Computed values

When a C dangling bond with three Si neighbors and an added H atom near the polar 4H-SiC/SiO2 interface (in the 4H-SiC, 0.9 Å away from interface 2 with SiO2, C face (000-1)) is calculated with HISS (remark: one site in one model; a lower structure may be missing; the same calculation in HSE06 missed its lab check), the energy of the passivation reaction with atoms taken from or returned to H2 molecules, for a Fermi level in the middle of the 4H-SiC band gap (negative when exothermic) is -2.21 eV.
When a Si dangling bond (backed by two Ge and one O) with added H near the interface of HfO2/SiO2 on Si0.75Ge0.25(001) strained to Si (0.4 Å inside Si0.75Ge0.25 from its lower (001) interface with SiO2 (interface 4)) is calculated with HSE06 (remark: one site in one model; a lower structure may be missing; this method missed its lab check), the passivation reaction energy Er (products minus reactants) using H2 molecules as the reference, with the Fermi level halfway between the Si0.75Ge0.25 band edges is -1.38 eV.
When Mg_Zn + H near the interface of amorphous Al2O3 on amorphous InGaZn4O7 (within non-crystalline InGaZn4O7, 2.4 Å from interface no. 1) is calculated with HISS (remark: one site in one model; not checked against measurements), the ΔE of the passivation reaction with H2 molecules as reference, EF = midgap of a-InGaZn4O7 (ΔE < 0 exothermic) is -1.70 eV.
We ran r2SCAN on W on Ga's site with added H near the interface of amorphous HfO2 on amorphous InGa3Zn2O8 (4.0 Å into the amorphous InGa3Zn2O8 from interface 1) (remark: one site in one model; includes a wider rearrangement of the stack; not checked against measurements) and found that its ΔE of the passivation reaction with H2 molecules as reference, EF = midgap of a-InGa3Zn2O8 (ΔE < 0 exothermic) is -1.96 eV.
When a Ga dangling bond (backed by three N) with added H near the interface of SiO2 on the polar faces of Al0.25Ga0.75N (0.5 Å into the Al0.25Ga0.75N from interface 1, the metal face, (0001), of Al0.25Ga0.75N against SiO2) is calculated with HISS (remark: one site in one model; a lower structure may be missing; the passivant doesn't stay bonded at the defect; the defect moves or rebonds away from this site; not checked against measurements), the passivation reaction energy Er (products minus reactants) using H2 molecules as the reference, with the Fermi level halfway between the Al0.25Ga0.75N band edges is -0.03 eV.
When W on In's site with added H near the interface of amorphous Al2O3 on bixbyite In2O3(001) (3.7 Å into the bixbyite In2O3 from interface 1) is calculated with r2SCAN (remark: one site in one model; the passivant doesn't stay bonded at the defect; not checked against measurements), the passivation energy (negative if exothermic) referenced to molecular H2, for EF at mid-gap in bixbyite In2O3 is -0.35 eV.
We ran HISS on V_O–2H complex near the interface of a-HfO2 on a-InGaZnO4 (within non-crystalline InGaZnO4, 2.4 Å from interface no. 1) (remark: one site in one model; includes a wider rearrangement of the stack; a lower structure may be missing; the passivant doesn't stay bonded at the defect; not checked against measurements) and found that its ΔE of the passivation reaction with H2 molecules as reference, EF = midgap of a-InGaZnO4 (ΔE < 0 exothermic) is -4.06 eV.
When Fe_Ga + H near the interface of amorphous Al2O3 on amorphous InGaZnO4 (within non-crystalline InGaZnO4, 2.3 Å from interface no. 1) is calculated with HSE06 (remark: one site in one model; not checked against measurements), the ΔE of the passivation reaction with H2 molecules as reference, EF = midgap of a-InGaZnO4 (ΔE < 0 exothermic) is -2.47 eV.
When an O dangling bond (backed by one Si) with added H near the interface of SiO2 on Si(001) (model 3) (within non-crystalline SiO2, 5.4 Å from interface no. 1) is calculated with HISS (remark: one site in one model; a lower structure may be missing; the same calculation in HSE06 missed its lab check), the ΔE_pass (molecular H2 reference, EF at Si midgap, negative if exothermic) is -2.66 eV.
When H-decorated O vacancy near the interface of amorphous HfO2 on amorphous In3GaZn2O8 (within non-crystalline In3GaZn2O8, 0.5 Å from interface no. 1) is calculated with HSE06 (remark: one site in one model; a lower structure may be missing; the passivant doesn't stay bonded at the defect; not checked against measurements), the ΔE of the passivation reaction with H2 molecules as reference, EF = midgap of a-In3GaZn2O8 (ΔE < 0 exothermic) is -1.29 eV.
When B on Si's site with added H near the interface of amorphous SiO2 on amorphous InGaZnO4 (model 2) (3.0 Å into the amorphous SiO2 from interface 1) is calculated with r2SCAN (remark: one site in one model; includes a wider rearrangement of the stack; not checked against measurements), the ΔE of the passivation reaction with H2 molecules as reference, EF = midgap of a-InGaZnO4 (ΔE < 0 exothermic) is -2.33 eV.
We ran HSE06 on V_O–2H complex near the interface of a-HfO2 on a-In2O3 (within non-crystalline In2O3, 1.3 Å from interface no. 1) (remark: one site in one model; a nearby site is lower; a lower state of another sort isn't counted; a lower structure may be missing; the passivant doesn't stay bonded at the defect; not checked against measurements) and found that its ΔE of the passivation reaction with H2 molecules as reference, EF = midgap of a-In2O3 (ΔE < 0 exothermic) is -3.06 eV.
We ran HSE06 on a missing gallium atom with added H near the interface of amorphous Al2O3 on amorphous InGa3Zn2O8 (within non-crystalline InGa3Zn2O8, 2.2 Å from interface no. 1) (remark: one site in one model; includes a wider rearrangement of the stack; not checked against measurements) and found that its ΔE of the passivation reaction with H2 molecules as reference, EF = midgap of a-InGa3Zn2O8 (ΔE < 0 exothermic) is -2.18 eV.
When a dangling bond on twofold Hf-coordinated O with H added near the interface between amorphous HfO2 and a WS2 monolayer (within non-crystalline HfO2, 1.2 Å from interface no. 1) is calculated with HSE06+D3(BJ) (remark: one site in one model; a lower structure may be missing; not checked against measurements), the passivation reaction energy (negative if exothermic) exchanging atoms with H2 molecules (Fermi level at mid-gap of monolayer WS2) is -1.84 eV.
When an O dangling bond (backed by two Hf) with added H near the interface of amorphous HfO2 on monolayer WSe2 (1.4 Å into the amorphous HfO2 from interface 2) is calculated with HSE06+D3(BJ) (remark: one site in one model; a lower structure may be missing; not checked against measurements), the passivation reaction energy (negative if exothermic) exchanging atoms with H2 molecules (Fermi level at mid-gap of monolayer WSe2) is -0.65 eV.
When an N dangling bond (backed by two Si) with added H near the interface of SiO2 on Si3N4 (model 2) (within non-crystalline Si3N4, 1.2 Å from interface no. 2) is calculated with HISS (remark: one site in one model; a lower structure may be missing; not checked against measurements), the ΔE of the passivation reaction with H2 molecules as reference, EF = midgap of a-Si3N4 (ΔE < 0 exothermic) is -2.41 eV.